Simulation summary

GaAs, +0.75% [110]/[001] shear strain; DFT-r2SCAN; lowest optical phonon at the zone centre (negative if imaginary): 265.3 cm⁻¹
SrCu2F6 [P-31m]; DFT-PBEsol; lowest optical phonon at the zone centre (negative if imaginary): 89.83 cm⁻¹
Rb2TeO3 [#150], (0001) biaxial strain, ε_∥ = +1.5%, ε_⊥ = 0; HISS; lowest optical phonon at the zone centre (negative if imaginary): 52.70 cm⁻¹
CdCN2 [R-3m]; DFT-PBEsol; lowest optical phonon at the zone centre (negative if imaginary): 190.3 cm⁻¹
AgNaSn2Cl6 [#146]; DFT-PBEsol; lowest optical phonon at the zone centre (negative if imaginary): 39.81 cm⁻¹; mean electronic relative permittivity: 4.164; long-wavelength refractive index (mean over directions): 2.041; birefringence (extraordinary less ordinary index): -0.040
YScAg2 [Fm-3m]; DFT-r2SCAN; lowest optical phonon at the zone centre (negative if imaginary): 64.02 cm⁻¹
BiSAt [P21/m], +4.5% uniaxial strain along [100]; PET-MAD-S 1.6+D3(BJ) (machine-learned potential); lowest optical phonon at the zone centre (negative if imaginary): 34.51 cm⁻¹
In3GaO6 [#146]; DFT-r2SCAN; lowest optical phonon at the zone centre (negative if imaginary): 131.6 cm⁻¹